Calculated properties

We ran DFT-r2SCAN on dilute-limit Ni incorporation in L12 TiAl3 [Pm-3m] (remark: it replaces Al; with a chemical potential of -0.22 eV for the replaced atom) and found that its heat of solution from its element is -1.39 eV.
When a dilute Ga solute in Ti4GeSi3 [P21/m] is calculated with DFT-r2SCAN (remark: it replaces Si; with a chemical potential of -0.27 eV for the replaced atom), the heat of solution from its element is 0.08 eV.
When dilute-limit Ir incorporation in Y5In2Bi2 [Cmce] is calculated with r2SCAN+rVV10 (remark: it replaces In; with a chemical potential of -1.31 eV for the replaced atom), the heat of solution from its element is -1.88 eV.
When dilute-limit Al incorporation in PbOsO3 [Fd-3m] is calculated with DFT-r2SCAN (remark: it replaces Os; with a chemical potential of 0.0 eV for the replaced atom), the heat of solution from its element is -5.81 eV.